Computed values

CH2CH2CH2CH2CH ring adsorbed on Ir(211) by rev-vdW-DF2 => shortest bond from adsorbate C to surface Ir 2.17 Å, shortest bond from adsorbate H to surface Ir 1.80 Å, longest C-H bond length within the adsorbate 1.24 Å, longest C-C bond length within the adsorbate 1.53 Å